First-principles data

compound, space group, system, method, remark, result
CoAg, R-3m, "(11-20)-oriented surface, 5.3 Å thick layer", PBEsol, -, average nearest-neighbor distance 2.437 Å; film thickness (nucleus to nucleus) 4.230 Å; shortest interatomic distance 2.275 Å
β-Co, -, "(001)-oriented surface, 10.4 Å thick layer", PBEsol, -, average nearest-neighbor distance 2.412 Å; film thickness (nucleus to nucleus) 8.554 Å; shortest interatomic distance 2.400 Å
zinc-blende AlP, -, "(110)-oriented surface, 7.7 Å thick layer", PBEsol, -, average nearest-neighbor distance 2.333 Å; film thickness (nucleus to nucleus) 6.200 Å; shortest interatomic distance 2.325 Å
CoNiGeSi, Pmn21, "(010)-oriented surface, 10.6 Å thick layer", PBE, -, average nearest-neighbor distance 2.325 Å; film thickness (nucleus to nucleus) 9.887 Å; shortest interatomic distance 2.276 Å
1T-VTe2, P-3m1, "sheet, 3 layers", PBE+D3(BJ), -, average nearest-neighbor distance 2.674 Å; thickness t measured between outermost atomic centres 16.36 Å; average interlayer distance d 6.441 Å
khatyrkite (Al2Cu), -, "(101)-oriented surface, 5.6 Å thick layer", PBEsol, -, average nearest-neighbor distance 2.467 Å; film thickness (nucleus to nucleus) 4.224 Å; shortest interatomic distance 2.414 Å
HfZr2MoC4, Cm, "(010)-oriented surface, 8.1 Å thick layer", PBE, -, average nearest-neighbor distance 2.150 Å; film thickness (nucleus to nucleus) 6.580 Å; shortest interatomic distance 1.984 Å
HfWC, -, "(11-20)-cut slab, ~8 Å thick, outermost Hf replaced by Zr", PBEsol, -, average nearest-neighbor distance 2.101 Å; thickness t measured between outermost atomic centres 6.408 Å; nearest-neighbor distance between a substituted site and the rest of the film 2.182 Å
TiGeSi, C2/c, "(010)-oriented surface, 8.4 Å thick layer", PBEsol, -, average nearest-neighbor distance 2.540 Å; film thickness (nucleus to nucleus) 7.386 Å; shortest interatomic distance 2.521 Å
PdSb2, C2/c, "(001)-oriented surface, 15.0 Å thick layer", PBEsol, -, average nearest-neighbor distance 2.618 Å; film thickness (nucleus to nucleus) 13.37 Å; shortest interatomic distance 2.559 Å
Hg2ZnTe3, Imm2, "(010)-oriented surface, 13.8 Å thick layer", PBE, -, average nearest-neighbor distance 2.733 Å; film thickness (nucleus to nucleus) 11.67 Å; shortest interatomic distance 2.649 Å
CeRh2P2, P4/nmm, "(100)-oriented surface, 6.2 Å thick layer", PBEsol, -, average nearest-neighbor distance 2.443 Å; film thickness (nucleus to nucleus) 4.604 Å; shortest interatomic distance 2.246 Å
Sn2PtSSe5, Cm, "2D slab, layer count 2", r2SCAN+D3(BJ), -, average nearest-neighbor distance 2.505 Å; thickness t measured between outermost atomic centres 9.117 Å; average interlayer distance d 6.107 Å
PtNiGe2, Pmn21, "(100) surface, 7.1 Å film", LDA, -, average nearest-neighbor distance 2.359 Å; film thickness (nucleus to nucleus) 5.573 Å; shortest interatomic distance 2.281 Å
B20 CoGe, P213, "(001)-oriented surface, 4.6 Å thick layer", PBEsol, -, average nearest-neighbor distance 2.321 Å; film thickness (nucleus to nucleus) 3.013 Å; shortest interatomic distance 2.290 Å
FeCoB2, I-4m2, "(100)-oriented surface, 5.8 Å thick layer", PBEsol, -, average nearest-neighbor distance 1.910 Å; film thickness (nucleus to nucleus) 4.316 Å; shortest interatomic distance 1.754 Å
Pd, Fm-3m, "(111)-oriented surface, 9.0 Å thick layer", PBEsol, -, average nearest-neighbor distance 2.737 Å; film thickness (nucleus to nucleus) 6.723 Å; shortest interatomic distance 2.734 Å
AuCuSn2, P-3m1, "(10-10)-oriented surface, 11.0 Å thick layer", PBEsol, -, average nearest-neighbor distance 2.643 Å; film thickness (nucleus to nucleus) 9.404 Å; shortest interatomic distance 2.612 Å
6H-CdI2, P-3m1, "sheet, 3 layers", PBE+D3(BJ), -, average nearest-neighbor distance 2.999 Å; thickness t measured between outermost atomic centres 17.20 Å; average interlayer distance d 6.865 Å
FeCoTe2, P-4m2, "2D slab, 1L", rev-vdW-DF2, doubtful, average nearest-neighbor distance 2.465 Å; thickness t measured between outermost atomic centres 3.170 Å; lattice parameter a 3.776 Å
TiO2, Pnma, "(010)-oriented surface, 9.4 Å thick layer", PBE, -, average nearest-neighbor distance 1.833 Å; film thickness (nucleus to nucleus) 8.150 Å; shortest interatomic distance 1.792 Å
LiGaTe2, R3m, "(11-20)-oriented surface, 19.8 Å thick layer", PBE, -, average nearest-neighbor distance 2.607 Å; film thickness (nucleus to nucleus) 19.04 Å; shortest interatomic distance 2.491 Å
W4Mo, C2/m, "(100) surface, 6.4 Å film", PBEsol, -, average nearest-neighbor distance 2.607 Å; film thickness (nucleus to nucleus) 4.851 Å; shortest interatomic distance 2.560 Å
Pb2TeS, R-3m, "(11-20)-oriented surface, 4.4 Å thick layer", PBE, -, average nearest-neighbor distance 2.816 Å; film thickness (nucleus to nucleus) 2.383 Å; shortest interatomic distance 2.730 Å
Al3Co, Pm-3m, "(111)-oriented surface, 8.6 Å thick layer", LDA, -, average nearest-neighbor distance 2.530 Å; film thickness (nucleus to nucleus) 6.685 Å; shortest interatomic distance 2.468 Å
SnPt2SSe5, Cm, "sheet, 1 layer", PBE+D3(BJ), -, average nearest-neighbor distance 2.501 Å; thickness t measured between outermost atomic centres 3.057 Å; lattice parameter a 3.715 Å; lattice parameter b 19.20 Å
SnZrF6, P2/c, "2D slab, layer count 2", rev-vdW-DF2, -, average nearest-neighbor distance 2.088 Å; thickness t measured between outermost atomic centres 9.811 Å; average interlayer distance d 5.255 Å
ZnO, F-43m, "(110) surface, 6.5 Å film", PBE, -, average nearest-neighbor distance 1.929 Å; film thickness (nucleus to nucleus) 4.927 Å; shortest interatomic distance 1.881 Å
anti-NiAs-type NbN, -, "(10-10)-oriented surface, 5.2 Å thick layer", PBE, -, average nearest-neighbor distance 2.133 Å; film thickness (nucleus to nucleus) 3.790 Å; shortest interatomic distance 2.117 Å
CoPtSi4, R-3m, "(11-20)-oriented surface, 3.9 Å thick layer", PBE, -, average nearest-neighbor distance 2.302 Å; film thickness (nucleus to nucleus) 2.026 Å; shortest interatomic distance 2.257 Å
PtCdAl4, R-3m, "(11-20)-oriented surface, 8.5 Å thick layer", PBEsol, -, average nearest-neighbor distance 2.529 Å; film thickness (nucleus to nucleus) 7.128 Å; shortest interatomic distance 2.424 Å
BaPtGe, P213, "(001) surface, 10.3 Å film", PBE, -, average nearest-neighbor distance 2.677 Å; film thickness (nucleus to nucleus) 8.733 Å; shortest interatomic distance 2.407 Å